Computed values

[HSE] Ga dangling bond (backed by three N) with added Cl near the interface of Al2O3 on Al0.25Ga0.75N(0001), 0.8 Å deep in Al0.25Ga0.75N, interface 1, Ga-face (0001) Al0.25Ga0.75N/Al2O3 (remark: one site in one model; this method missed its lab check): isotropic Cl-35 hyperfine coupling of the atom with the most spin (charge state +1) = 65.4 MHz